DFT results

cubic GaAs (110) on a cubic CdS (110) substrate by r²SCAN+rVV10 (remark: this method missed its lab check) => conduction band discontinuity ΔE_c (positive if higher in GaAs) 0.61 eV
cubic TbNiSb (110) on a zircon-type HfSiO₄ (101) substrate by r²SCAN+rVV10 with HSE06 band edges (remark: 4f levels left out) => valence band discontinuity ΔE_v (positive if higher in TbNiSb) 4.47 eV, conduction band discontinuity ΔE_c (positive if higher in TbNiSb) -2.37 eV
GaN with an amorphous Y₀.₆Mg₀.₄O₁.₃ overlayer by dielectric-dependent PBE0 (remark: a learned potential made the glass) => calculated band-gap energy of the gate insulator 5.579 eV
cubic Sr₃SnO (110) grown on hexagonal Ti₃Se₄ (10-10) by r²SCAN+rVV10 => W_sep 1.11 J m⁻², closest atomic contact across the interface 2.99 Å, contact potential difference Φ(Sr₃SnO) − Φ(Ti₃Se₄) -2.69 eV
largely disordered Cr3Tl on amorphous Al2O3 with 7 O/nm² between them by DFT-r2SCAN (remark: a learned potential made the glass; this method failed its lab check) => effective work function of the metal on the dielectric 4.727 eV
AuCu/diamond (110) metal-semiconductor junction by DFT-r2SCAN => interfacial energy 4.72 J m⁻²
Ir (001) deposited on LiF (110) by r²SCAN+rVV10 (remark: this method failed a lab check: a work of adhesion's change between two substrates) => W_sep 0.70 J m⁻², effective work of adhesion min(W_sep, 2γ_metal) 0.70 J m⁻², angle of contact 144 deg
I4/mcm Mo5Si3(110) on P42/mnm TiO2(100) by r²SCAN+rVV10 => closest atomic contact across the interface 1.98 Å, interface dipole barrier -0.93 eV